Computed values

an O vacancy holding one H in amorphous In-W oxide (In:W = 14:1), mean over sites
functional: r2SCAN
remark: a learned potential made the glass; not checked against measurements; only 6 of 12 sites gave a value
vacancy-filling energy per H relative to H2 gas, with charge +2 empty and +1 filled and the Fermi energy at the conduction-band minimum (negative if favorable): 0.42 eV